Simulation summary

HSE06 run on Na2ReO3 (P63/mcm) finished: calculated band gap = 3.0 eV